[DFT-PBEsol] TaSnSe4, atomically thin sheet, uniaxial ε = +3% along the shortest lattice translation: density of states N(E) averaged over approximately E_F ± 0.2 eV = 0.447 states/eV per atom, elastic strain energy = 5.839 meV atom⁻¹, in-plane uniaxial stress (+ tensile, − compressive) = 1.371 N/m